In-Ga-Zn oxide (amorphous, 3:1:2 metal atomic ratio), Zn atom (bonded to 4 O; 3.99 Å from the defect) at interstitial H (charge -1; as a hydroxyl; nearest metals Ga at 2.3 Å, Zn at 2.6 Å, In at 2.7 Å, Ga at 2.8 Å and In at 2.8 Å); HSE06 on r2SCAN geometries (remark: such values missed their lab check; a learned potential made the glass; it may ionize in a larger cell; metals trap two of the electrons, and in HSE06 such forms are almost never as stable as charge +1); C_Q(⁶⁷Zn): 14.0 MHz
aqueous Nb–N bond scission via acid hydrolysis with H3O⁺ in a NbO(OH)2-NHNbO(OH)2 cluster representing the oxidized surface of niobium nitride, 3 further explicit waters, etchant at 1 mol/L, hydrolysis; PBE0-D3(BJ)/SMD//B3LYP-D4 (remark: this method missed its lab check; the change with temperature is unreliable; the metal has fewer neighbors than in many solids, so may react far more easily than its film; the metal may hold too few waters; ωB97M-V's barriers on metals are below measured ones; forms with a further bridge, which can be much lower, were left out); log10 k (Eyring, per bond, k in s⁻¹, 80 °C, 1 M etchant): 9.8; log10 k (Eyring, per bond, k in s⁻¹, 160 °C, 1 M etchant): 10.6
wurtzite aluminum nitride, complex formed by Ca incorporated on the Al sublattice and Mg incorporated on the Al sublattice, charge 0, spin 1, about Cs symmetry, nucleus: Al with 4 N at 1.83 to 1.92 Å, 1.92 Å from the atom with the most spin, mean of 2 alike; HSE06 (remark: the ground state is unsure; the isotropic part lacks core polarization); ²⁷Al principal hyperfine constant Aii (smallest in magnitude): -12.6 MHz; intermediate-magnitude principal value of the ²⁷Al hyperfine tensor: -13.7 MHz; largest-magnitude principal component of A(²⁷Al): -14.0 MHz
HfO2 (hafnium oxide) (Pca21), complex formed by C incorporated on the O sublattice and a vacancy on the O sublattice, charge -4, at a 3-fold site of O, C1 symmetry; RPBE at r2SCAN's lattice; interatomic distance d_C–Hf from the defect C, averaged over 3 adjacent Hf atoms: 2.093 Å
polar-oriented GaN with Si3N4 overlayers, Ga atom (bonded to 3 N at 1.92 to 1.93 Å; 2.0 Å from the defect's centre; 5.9 Å into the GaN from the interface at the Ga face (0001) of GaN) at an N vacancy (charge +1; 6.0 Å into the GaN from the interface at the N face (000-1) of GaN) in a stack; HSE06 ΔSCF (remark: atoms' shifts narrowly missed their lab check; one small model of the interface); Ga 2p core-level shift (CLS) referenced to the same atom in the defect-free cell: 0.68 eV
O vacancy with added NH near the interface of amorphous Al2O3 on single-layer MoS2, 1.5 Å into the amorphous Al2O3 from interface 1; HSE06+D3(BJ) (remark: one site in one model; includes a wider rearrangement of the stack; a lower structure may be missing; not checked against measurements); binding energy (positive if bound) relative to a free NH radical (Fermi level at the VBM of monolayer MoS2): 1.65 eV; binding energy (positive if bound) relative to a free NH radical (Fermi level at mid-gap of monolayer MoS2): 3.62 eV; binding energy (positive if bound) relative to a free NH radical (Fermi level at the CBM of monolayer MoS2): 5.74 eV
isolated Mo adatom on Ag(111) under 3% biaxial compressive strain; PBEsol (remark: the same calculation in r2SCAN+rVV10 missed its lab check on metal adatoms); adatom binding energy relative to the free atom (negative = bound): -2.126 eV
ZnInGaO4 (indium gallium zinc oxide) (R3m), Pb incorporated on the Zn sublattice, ordered model, charge +2, no free-carrier scattering, averaged over directions; HSE06 (partly with r2SCAN force constants) + T-matrix and Boltzmann transport (remark: the same calculation in r2SCAN missed its lab check on dopants that give free carriers; the defect's scattering is probably a little low; the real, disordered material conducts heat much less well); κ_lat(300 K) at a defect concentration of 1×10¹⁷ cm⁻³: 24.6 W m⁻¹ K⁻¹; phononic thermal conductivity at 300 K with 1 × 10¹⁸ defects per cubic centimeter: 24.4 W m⁻¹ K⁻¹; kL (300 K, defect conc. 1e19 cm⁻³): 22.8 W m⁻¹ K⁻¹; lattice heat conductivity for 1 × 10²⁰ defects per cubic centimetre at 300 K: 17.0 W m⁻¹ K⁻¹; lattice part of the thermal conductivity at 300 K with 1 × 10²¹ defects per cm³: 8.83 W m⁻¹ K⁻¹
extra strontium atom in sp² amorphous BN, Fermi level at mid-gap; r2SCAN+rVV10 on r2SCAN geometries (remark: not checked against measurements; the glass is a bond-switching model); energetically favored charge state: 2 e
NbC (Fm-3m), Ag migration by the interstitial mechanism; r²SCAN (remark: not checked against measurements); activation energy for migration in three dimensions: 3.03 eV; highest saddle-point energy along the Ag diffusion path relative to bulk Ag: 12.00 eV; E_int − E_min, with E_int for the true interstitial and E_min for the lowest-energy form, on a host site: 1.15 eV; activation energy for migration as a true interstitial, with no stop on a host atom's site: 1.88 eV
reaction Ir(hfac)(CO)2* → Ir(hfac)(CO)* + CO* on Ir(111) precovered with 5.6 CO per nm², 1.61 nm² cell, hfac: hexafluoroacetylacetonate; harmonic transition-state theory on RPBE//rev-vdW-DF2 (remark: may be too fast, as any rise to the separated fragments isn't counted; the reactant is unbound in this method, so this means little); log10 of the forward rate constant in s⁻¹ at 200 °C: 9.2; log10 of the forward rate constant in s⁻¹ at 300 °C: 9.8; log10 of the forward rate constant in s⁻¹ at 400 °C: 10.3
InP(110) (clean surface), surface In atom (bonded to 3 P, and to N of the adsorbate; 0.3 Å below the adsorbate-free surface's top heavy atom; one of 2 alike) beside the adsorbed product of the step N2H4 → NHNH2* + H* (N2H4 dissociates at a bond to H), coverage 0.68 per nm²; HSE06 ΔSCF on r2SCAN+rVV10 geometries (remark: its lab check passed, but had no case like this; the product may have lower forms); In 3d5/2 relative binding energy (substrate line set to zero): -0.10 eV
α-cristobalite SiO2(101) surface with 4.9 single silanol groups per nm², C atom (in C8H21N2Sn; bonded to 3 H and C; one of 3 alike) of the adsorbed product of the step O-H* + Sn(tBu)(NMe2)3 → O-Sn(tBu)(NMe2)2* + HNMe2, coverage 0.61 per nm²; HSE06 ΔSCF on r2SCAN+rVV10 geometries (remark: its lab check passed, but had no case like this; the product may have lower forms); BE(C 1s) relative to E_vac of the surface prior to adsorption (single-line experimental calibration): 290.60 eV
SiH3Cl* dissociating to SiH3* + Cl* on Ni/Si-terminated NiSi(111) at 1.9 Me-amd/nm², 1.54 nm² cell, Me-amd: N,N'-dimethylacetamidinate; optB88-vdW//rev-vdW-DF2 (remark: the same calculation in rev-vdW-DF2 missed its lab check on clean surfaces' barriers; the saddle has no imaginary mode on a rigid slab; the layer rearranges into a higher form than its reference, and a lower one may exist; the search may have missed a lower arrangement of the layer; a lower path, on which other bonds change too, may exist; the barrier may be too low, as DFT didn't follow the whole path; getting through the layer probably has a higher barrier); energy of the activated complex relative to the reactant in the gas phase: -0.03 eV
the reaction SiH2I2* → SiH2I* + I* on Co/Si-terminated CoSi(100) precovered with 3.4 CO per nm², 1.17 nm² cell; RPBE//rev-vdW-DF2 (remark: not checked against measurements; an adsorbed state may be short-lived); ΔEr (each adsorbed species calculated separately): -0.59 eV
clean monoclinic ZrO2(-111) surface, surface Zr atom (bonded to 6 O, and to N of the adsorbate; 1.2 Å below the adsorbate-free surface's top heavy atom) beside reacted Ta(NtBu)(NEt2)3 (split into C12H29N3Ta (on O and Zr) and C4H10N (on Zr)), coverage 0.56 per nm²; HSE06 ΔSCF on r2SCAN+rVV10 geometries (remark: its lab check passed, but had no case like this; its calibration, in a metal, may not carry over; other products may be lower; less sure for a transition metal in a compound); BE(Zr 3d5/2) relative to E_vac of the surface prior to adsorption (single-line experimental calibration): 186.23 eV
In-Ga-Zn oxide (amorphous, 1:1:2 metal atomic ratio), O atom (bonded to 1 In, 1 Ga and 2 Zn; 2.92 Å from the defect) at an O vacancy holding one H (charge -1; as H on metal; the missing O was bonded to 1 In, 1 Ga and 1 Zn; nearest metals Ga at 1.7 Å, In at 2.2 Å, Zn at 2.4 Å, Zn at 3.1 Å and Zn at 3.2 Å); r²SCAN (remark: such values missed their lab check; a learned potential made the glass; it may ionize in a larger cell; metals trap two of the electrons, and in HSE06 such forms are almost never as stable as charge +1; the sign means little, as η is near 1); ¹⁷O quadrupolar coupling constant C_Q: -3.37 MHz; electric field gradient asymmetry parameter: 0.92
In-Ga-O in the amorphous phase (In:Ga at. ratio 2:1), In atom (bonded to 5 O; to 6 O without the defect; 2.57 Å from the defect) at an O vacancy (charge +2; the missing O was bonded to 3 In and 1 Ga; nearest metals In at 2.4 Å, Ga at 2.5 Å, In at 2.5 Å, In at 2.6 Å and Ga at 3.3 Å); r²SCAN (remark: not checked against measurements; a learned potential made the glass; includes a lasting rearrangement of the glass; without the cell's charged background, about 0.2 eV higher per unit of positive charge; with the core hole its sign may differ); ΔEB(In 1s, initial state) with respect to the pristine-film In average: -0.02 eV; change in the atom's initial-state In 1s binding energy on introducing the defect: 0.01 eV
(001) SnF4, reaction Sn(CH3CN)2* + 4 F* → Sn vacancy + SnF4(CH3CN)2(g) at a top Sn atom (originally bonded to 6 F), 1.65 nm² cell; rev-vdW-DF2//r2SCAN+rVV10 (remark: not checked against measurements; a state may be metastable); etch product desorption energy: 3.75 eV
an In dangling bond (backed by two As and one O) near the interface of HfO2 on In-terminated InAs(001), 0.3 Å into the InAs from interface 1, the upper cation-terminated (001) face of InAs against HfO2, total charge 0, reaction: In• + HCl → In-Cl + H; r2SCAN+rVV10 (remark: one path at one site in one model; the released atom ends up bonded, not free; not checked against measurements); apparent activation energy relative to the separated neutral dangling bond and gas-phase HCl: 0.41 eV
wet-chemical oxidation of the Ga-As bond in GaAs (Ga(OH)2(H2O)-AsH2 cluster) by aqueous H2O2 containing H3O⁺, 3 further explicit waters, etchant at 1 mol/L, its parts already together, an alternative to the lowest path found, one-step oxidation; ωB97M-V/C-PCM//B3LYP-D4 (remark: this method missed its lab check; a closed shell was kept, though an open one is lower; probably too high, as this functional overestimates saddles with a long O-O bond; the metal has fewer neighbors than in many solids, so may react far more easily than its film; the metal may hold too few waters; ωB97M-V's barriers on metals are below measured ones); Gibbs free energy of activation ΔG‡ at 25 °C for the greatest climb from the reactants or any previously reached minimum: 111.6 kJ mol⁻¹
the reaction Ni(Cp)* → Ni(cyclo[CCHCHCHCH])* + H* on Ni-terminated δ-Ni2Si(100) (axes b < a < c); harmonic transition-state theory on RPBE//rev-vdW-DF2 (remark: an adsorbate's ring lies on the surface, and has nearly left its metal); log10 kb (s⁻¹ per site, unit coverages) at 300 °C: 10.5
CH3 adsorbate on Al-terminated Al3Ti(110) bearing 8.6 Br atoms nm⁻², 1.4 nm² cell; rev-vdW-DF2 (remark: the surface itself rearranges; the layer has a lower arrangement that the search missed; may include a further rebuilding of the surface); sum of net atomic Bader charges over the adsorbate: -0.66 e; Δφ on adsorption: -0.14 eV; highest unscaled harmonic adsorbate frequency ω_max: 3015 cm⁻¹
(0001) face of beta-Si3N4 bearing 6.0 NH2 and 6.0 NH species per square nanometre, C atom (in a molecule with no bond to the surface; bonded to 3 H and C; one of 6 alike) of intact adsorbed SiH2(NHtBu)2, coverage 0.67 per nm²; HSE06 ΔSCF on r2SCAN+rVV10 geometries (remark: its lab check passed, but had no case like this); BE(C 1s) relative to E_vac of the surface prior to adsorption (single-line experimental calibration): 288.99 eV
amorphous In-Zn oxide (In:Zn = 2:1), mean spectrum of 8 random O atoms, defect-free, quenched sample 4, 1 eV broadening, energy scale calibrated to ZnO's measured peak; r2SCAN with half a core hole (remark: such values missed their lab check; a learned potential made the glass); E_onset (O K-edge, σ = 0.25 Mb): 531.39 eV; O K-edge XAS intensity-weighted average energy (IWAE, 528–548 eV): 538.41 eV; 1st peak energy in O K-XANES (of 2 peaks): 533.5 eV; energy position of oxygen K-edge XANES peak 2 of 2: 537.8 eV
hafnon (hafnium silicate), complex formed by La incorporated on the Hf sublattice and a vacancy on the O sublattice, charge +1, atom: Hf with 7 O at 2.03 to 2.40 Å, 2.5 Å from the defect; r²SCAN; net Bader charge on Hf in the ground state: 2.71 e; change in Hf Bader charge relative to the perfect crystal: -0.03 e
gas-phase reaction Hf(NH2)I3 + NH3 → Hf(NH2)2I2 + HI; PBE0-D3(BJ)//ωB97X-D3(BJ) (remark: the same calculation in ωB97M-V missed its lab check on activation energies; the saddle lies below the separated products); 298 K activation enthalpy for the singlet channel measured from the separated-reactant asymptote: 57.8 kJ mol⁻¹
Al3Sc (scandium trialuminide) (Pm-3m), randomly distributed Ti_Sc substitutional defects, 5.8 per 100 lattice sites, or 23% of the Sc sites; PBEsol; Fermi-level DOS per atom: 0.34 states/(eV atom)
bilayer GaSe (parallel, AbbA BccB → AbbA CaaC sliding), at +4% biaxial strain, sites lettered from the bottom, anions in capitals; rev-vdW-DF2 (remark: not checked against measurements; sensitive to the choice of valence shells); layer-layer binding energy: 15.53 meV/Å^2; energy barrier to lateral sliding of the layers: 18.45 meV per unit cell; lateral sliding barrier divided by the in-plane cell area: 1.377 meV/Å^2; peak interlayer shear stress τ_max: 307 MPa
Cu (copper) (Fm-3m), randomly distributed Mg_Cu substitutional defects, 25.0 per 100 lattice sites; r2SCAN on PBEsol geometries (remark: the lattice partly rebuilt itself on relaxing; a cell changed shape, which a film might not allow); approximate Cu share of the projected DOS at the Fermi level: 92 %; approximate Mg share of the projected DOS at the Fermi level: 8 %
bare Rh(111), N atom (bonded to 3 C and Al) of intact adsorbed AlH3(NMe3), coverage 1.01 per nm²; r2SCAN ΔSCF on r2SCAN+rVV10 geometries (remark: its lab check passed, but had no case like this; partly dissociated, with a bond stretched by over 18%; the hole is probably overscreened in this small cell); N 1s BE (vs. EF, one-point calibration to experiment): 402.25 eV
CH3OH* dissociation to CH2OH* + H* on C2H5/Ru(0001) with 5.9 C2H5 species/nm², 1.02 nm² cell; harmonic transition-state theory on RPBE//rev-vdW-DF2 (remark: the barrier may be too high, as the path starts above the reactants' lowest state); log10 kb (s⁻¹ per site, unit coverages) at 300 °C: 7.2; log10 γ (reaction probability per gas-phase collision with the surface, no blocking by the layer, 300 °C): -19.1